Computed values

Q: What does r2SCAN+rVV10 give for the reaction O-H* + O-Ru(C5H5)* → (O)2Ru* + CpH (later ligand exchange; following O-H* + RuCp2 → O-Ru(C5H5)* + CpH; the grafted Ru is bonded to one O and one OH of the surface) on amorphous SiO2 with 4.1 OH/nm² (1.45 nm² cell) (remark: one patch of a glass that a learned potential made)?
A: The Bader charge of the reacting O atom at the transition state is -1.39 e, the Bader charge of the reacting H atom at the transition state is 0.22 e and the Bader charge of the reacting Ru atom at the transition state is 0.96 e.

Task: estimate the r2SCAN+rVV10 result for the reaction OH* + aniline → NHPh* + H2O (surface group's replacement) on hydroxylated wurtzite ZnO(0001), OH_br density = 5.6 nm⁻² (br = bridging) (1.08 nm² cell) (remark: the polar slab has an unscreened field).
Answer: Bader charge of the reacting O atom at the transition state -1.25 e, Bader charge of the reacting N atom at the transition state -1.28 e and Bader charge of the reacting H atom at the transition state 0.58 e

Q: What does r2SCAN+rVV10 give for the reaction O-[C3H9Si]* + HfCl4 → O-HfCl3* + [C3H9Si]Cl at a full inhibitor layer of (dimethylamino)trimethylsilane (bound by SiMe3(NMe2) + H* → SiC3H9* + C2H7N; 3.9 per nm²) on amorphous Ta2O5 with 4.7 OH/nm² (1.27 nm² cell) (remark: one patch of a glass that a learned potential made; the slab has a lower form)?
A: The Bader charge of the reacting O atom at the transition state is -1.17 e, the Bader charge of the reacting Si atom at the transition state is 2.90 e, the Bader charge of the reacting Hf atom at the transition state is 2.42 e and the Bader charge of the reacting Cl atom at the transition state is -0.69 e.

Task: estimate the r2SCAN+rVV10 result for the reaction [C4H10O3Si]H* + MoCl5 → [C4H10O3Si]MoCl4* + HCl at a full inhibitor layer of butyltrihydroxysilane (bound by Si(nBu)(OH)3 + OH* → SiC4H11O3* + H2O; 3.6 per nm²), less one molecule per cell, on amorphous Al2O3 with 7.2 OH/nm² (1.11 nm² cell) (remark: one patch of a glass that a learned potential made; the reference layer relaxed to a lower form; the slab has a lower form).
Answer: Bader charge of the reacting O atom at the transition state -1.34 e, Bader charge of the reacting H atom at the transition state 0.51 e, Bader charge of the reacting Mo atom at the transition state 2.19 e and Bader charge of the reacting Cl atom at the transition state -0.48 e

Task: estimate the r2SCAN+rVV10 result for the reaction [C2H3O2]* + Ru(tmm)(CO)3 → [C2H3O2]Ru(tmm)(CO)2* + CO (Ru(tmm)(CO)3 = tricarbonyl(trimethylenemethane)ruthenium) at a full inhibitor layer of acetic acid (bound by AcOH + OH* → C2H3O2* + H2O; 5.6 per nm²), less one molecule per cell, on Cu2O(100) with 5.6 bridging OH per nm² (a model of copper's native oxide) (1.43 nm² cell) (remark: an unconfirmed saddle).
Answer: Bader charge of the reacting O atom at the transition state -1.22 e, Bader charge of the reacting Ru atom at the transition state 0.90 e and Bader charge of the reacting C atom at the transition state 1.14 e

Q: What does r2SCAN+rVV10 give for the reaction O-H* + Hf(NEtMe)4 → O-Hf(NEtMe)3* + HNEtMe (Hf(NEtMe)4 = tetrakis(ethylmethylamido)hafnium) at a full inhibitor layer of aniline (bound by aniline + OH* → C6H6N* + H2O; 4.2 per nm²) on amorphous HfO2 with 6.7 OH/nm² (1.19 nm² cell) (remark: a surface atom is drawn up, over an unknown barrier; an unconfirmed saddle; one patch of a glass that a learned potential made)?
A: The Bader charge of the reacting O atom at the transition state is -1.29 e, the Bader charge of the reacting H atom at the transition state is 0.56 e, the Bader charge of the reacting Hf atom at the transition state is 2.47 e and the Bader charge of the reacting N atom at the transition state is -1.25 e.

Task: estimate the r2SCAN+rVV10 result for the etch step *RuO2 + *O → RuO3(g) (the Ru is an adatom, and takes O from the terrace) on O-covered Ru(0001) (4.0 O atoms per nm² on the terrace) (1.01 nm² cell).
Answer: Bader charge of the reacting O atom at the transition state -0.90 e

Q: What does r2SCAN+rVV10 give for the reaction [C4H7O]* + Mo(CO)6 → [C4H7O]Mo(CO)5* + CO at a full inhibitor layer of butanal (bound by butanal → C4H7O* + ½ H2; 5.9 per nm²), less one molecule per cell, on bare Mo(110) (1.54 nm² cell) (remark: an unconfirmed saddle)?
A: The Bader charge of the reacting O atom at the transition state is -1.22 e, the Bader charge of the reacting Mo atom at the transition state is 1.43 e and the Bader charge of the reacting C atom at the transition state is 1.17 e.

Q: What does r2SCAN+rVV10 give for the reaction [C2H3O2]* + Mo(CO)6 → [C2H3O2]Mo(CO)5* + CO at a full inhibitor layer of acetic acid (bound by AcOH + NH2* → C2H3O2* + NH3; 4.3 per nm²) on a-Si3N4 slab terminated by NH2 (4.3 nm⁻²) and NH (4.3 nm⁻²) (1.16 nm² cell) (remark: one patch of a glass that a learned potential made; the slab has a lower form)?
A: The Bader charge of the reacting O atom at the transition state is -1.24 e, the Bader charge of the reacting Mo atom at the transition state is 1.48 e and the Bader charge of the reacting C atom at the transition state is 1.13 e.

Q: What does r2SCAN+rVV10 give for the reaction pyridine → C5H4N* + H* (by C-H scission) on amorphous WO3 with 4.1 OH per nm² (a model of tungsten's native oxide) (1.46 nm² cell) (remark: one patch of a glass that a learned potential made)?
A: The Bader charge of the reacting O atom at the transition state is -1.19 e, the Bader charge of the reacting W atom at the transition state is 2.94 e, the Bader charge of the reacting C atom at the transition state is 0.23 e and the Bader charge of the reacting H atom at the transition state is 0.48 e.

Q: What does r2SCAN+rVV10 give for the reaction O-H* + O-Hf(NEtMe)3* → (O)2Hf(NEtMe)2* + HNEtMe (later ligand exchange; following O-H* + Hf(NEtMe)4 → O-Hf(NEtMe)3* + HNEtMe; the grafted Hf is bonded to one O and one OH of the surface) on hydroxylated hexagonal La2O3(0001), with 10.0 OH per nm² (1.20 nm² cell)?
A: The Bader charge of the reacting O atom at the transition state is -1.37 e, the Bader charge of the reacting H atom at the transition state is 0.54 e, the Bader charge of the reacting Hf atom at the transition state is 2.60 e and the Bader charge of the reacting N atom at the transition state is -1.22 e.

Q: What does r2SCAN+rVV10 give for the reaction O-H* + Ru(EtCp)2 → O-Ru(EtCp)* + EtCpH (Ru(EtCp)2 = bis(ethylcyclopentadienyl)ruthenium) at a full inhibitor layer of (dimethylamino)trimethylsilane (bound by SiMe3(NMe2) + H* → SiC3H9* + C2H7N; 3.4 per nm²), less one molecule per cell, on amorphous TiO2 with 4.1 OH/nm² (1.46 nm² cell) (remark: one patch of a glass that a learned potential made)?
A: The Bader charge of the reacting O atom at the transition state is -1.12 e, the Bader charge of the reacting H atom at the transition state is 0.43 e, the Bader charge of the reacting Ru atom at the transition state is 0.79 e and the Bader charge of the reacting C atom at the transition state is -0.18 e.

Q: What does r2SCAN+rVV10 give for the reaction O-H* + Ru(EtCp)2 → O-Ru(EtCp)* + EtCpH (Ru(EtCp)2 = bis(ethylcyclopentadienyl)ruthenium) on hydroxylated monoclinic ZrO2(-111) with 4.5 bridging OH nm⁻² (1.33 nm² cell)?
A: The Bader charge of the reacting O atom at the transition state is -1.26 e, the Bader charge of the reacting H atom at the transition state is 0.20 e and the Bader charge of the reacting Ru atom at the transition state is 0.76 e.

Q: What does r2SCAN+rVV10 give for the reaction O-H* + O-GaMe2* → (O)2GaMe* + CH4 (later ligand exchange; following O-H* + GaMe3 → O-GaMe2* + CH4; the grafted Ga is bonded to one O and one OH of the surface) on hydroxylated rutile SnO2(110) (4.7 terminal OH nm⁻², 4.7 bridging OH nm⁻²) (1.29 nm² cell) (remark: other bonds change too; sensitive to the slab's thickness)?
A: The Bader charge of the reacting O atom at the transition state is -1.22 e, the Bader charge of the reacting H atom at the transition state is 0.47 e, the Bader charge of the reacting Ga atom at the transition state is 1.65 e and the Bader charge of the reacting C atom at the transition state is -0.53 e.

Task: estimate the r2SCAN+rVV10 result for the reaction [C2H3O2]* + Mo(MeCp)(CO)2(NO) → [C2H3O2]Mo(MeCp)(CO)(NO)* + CO (Mo(MeCp)(CO)2(NO) = dicarbonyl(methylcyclopentadienyl)(nitrosyl)molybdenum) at a full inhibitor layer of acetic acid (bound by AcOH → C2H3O2* + ½ H2; 5.6 per nm²) on bare TiN(100) (1.78 nm² cell) (remark: an unconfirmed saddle; other bonds change too).
Answer: Bader charge of the reacting O atom at the transition state -1.24 e, Bader charge of the reacting Mo atom at the transition state 1.64 e and Bader charge of the reacting C atom at the transition state 1.02 e

Q: What does r2SCAN+rVV10 give for the reaction O-H* + O-Zr(NEtMe)3* → (O)2Zr(NEtMe)2* + HNEtMe (later ligand exchange; following O-H* + Zr(NEtMe)4 → O-Zr(NEtMe)3* + HNEtMe; the grafted Zr is bonded to one O and one OH of the surface) on amorphous InGaZnO4 with 6.9 OH/nm² (1.16 nm² cell) (remark: one patch of a glass that a learned potential made; the saddle covers only a later part of the step; the saddle may be that of another motion)?
A: The Bader charge of the reacting O atom at the transition state is -1.27 e, the Bader charge of the reacting H atom at the transition state is 0.45 e, the Bader charge of the reacting Zr atom at the transition state is 2.52 e and the Bader charge of the reacting N atom at the transition state is -1.16 e.